First-principles data

formula	system	method	remark	result
wurtzite GaN with 18.8% Mg on the cation sublattice compensated by V_N on 6.25% of N sites	fully relaxed, single Ga39Mg9N45 SQS	HSE06 hybrid DFT	this method missed its lab check	calculated E_g (counting any defect levels) 1.7 eV
gas-phase reaction GeCl3(NHEt) → GeHCl3 + HN=CHMe	-	transition-state theory on PBE0-D3(BJ)	not checked against measurements	log10 of the high-pressure-limit unimolecular rate constant k∞ in s⁻¹ at 200 °C -17.4; log10 of the high-pressure-limit unimolecular rate constant k∞ in s⁻¹ at 300 °C -12.0; log10 of the high-pressure-limit unimolecular rate constant k∞ in s⁻¹ at 400 °C -8.3
dissociation of an isolated SF4 molecule into SF3 and F⁻ upon capture of a free electron	-	ωB97M-V//ωB97X-D3(BJ)	not checked against measurements	thermochemical threshold E_th(0 K) 0.72 eV
wet-chemical Si-Si bond oxidation by aqueous peracetic acid in a SiH2(OH)-Si(OH)3 cluster representing silicon	reactants plus 3 explicit H2O, etchant conc. 1 M, multistep oxidative route	r2SCAN-D4/SMD//B3LYP-D4	this method missed its lab check; the change with temperature is unreliable	base-10 logarithm of the per-bond Eyring rate in s⁻¹ at 80 °C and an etchant concentration of 1 mol L⁻¹ 1.9